Simulation summary

r2SCAN run on Ge1 Rh1 Zr1 [Pnma, No. 62] finished: net spin moment = 0.0 μB/atom
r2SCAN run on Au1 Ge3 Sr2 [C2/m, No. 12] finished: net spin moment = 0.0 μB/atom
r2SCAN run on zinc orthosilicate [R-3, No. 148] finished: net spin moment = 0.0 μB/atom
r²SCAN+rVV10 run on Ge1 Te1 Tm2 [R-3m, No. 166] (remark: 4f moments left out) finished: net spin moment = 0.0 μB/atom